compound & space group & case & method & remark & result & expt. \\
\hline
orthorhombic gold silicide AuSi & Cmcm & - & r²SCAN+rVV10 & - & calculated band gap 0.00 eV & - \\
hexagonal zinc zirconium nitride ZnZr$_6$N$_4$ & P6$_3$/mmc & - & r²SCAN & the magnetic order is undecided & largest atomic moment 0.07 μB; magnetisation 0.06 T; size of the spin polarisation at Fermi level 24 %; lead of parallel spins over the best other order 1 meV per magnetic atom & - \\
(104)-oriented orthorhombic CuSbS$_2$ surface & Pnma & - & r²SCAN & - & surface energy 0.25 J/m² & - \\
orthorhombic yttrium zirconium oxide Y$_2$ZrO$_5$ & Cmcm & ion: Cu, by: interstitial, directions: 1 & a search for hops corrected in HSE06 (with a learned potential, which alone relaxed some or all structures) & - & migration barrier for interstitial Cu along the easiest path, by HSE06 1.271 eV & - \\
rhombohedral Ca3SiO5 & R3m & - & r²SCAN & - & shear modulus 54 GPa; Young's modulus 139 GPa & Ca3SiO5 (phase not stated): Young's modulus 135 GPa \\
Ba3U2N6 & I4/mmm & - & r²SCAN & - & volume 18.9 Å³ per atom & - \\
cubic Mo-Au compound Mo$_{26}$Au & Im-3m & spin polarization neglected & r²SCAN & - & calculated band gap 0.00 eV & - \\
CaLaMgTaO6 & P21 & - & r²SCAN+rVV10 & - & formation energy -3.48 eV per atom & - \\